formula	system	functional	remark	quadrupole coupling C_Q of ¹⁷O [MHz]
amorphous oxide of In and Ga in the atomic ratio 1:5	O atom (bonded to 3 Ga; 2.75 Å from the defect) at an O vacancy (charge +2; the missing O was bonded to 3 Ga; nearest metals Ga at 2.1 Å, Ga at 2.5 Å, Ga at 2.8 Å, Ga at 3.1 Å and Ga at 3.2 Å)	LAK on r2SCAN geometries	such values missed their lab check; a learned potential made the glass	5.32
amorphous oxide of In and Ga in the atomic ratio 2:1	O atom (bonded to 2 In and 2 Ga; 3.79 Å from the defect) at an O vacancy (charge +2; the missing O was bonded to 1 In and 2 Ga; nearest metals Ga at 2.1 Å, In at 2.2 Å, Ga at 2.6 Å, Ga at 2.8 Å and In at 3.6 Å)	LAK on r2SCAN geometries	such values missed their lab check; a learned potential made the glass; includes a lasting rearrangement of the glass	1.69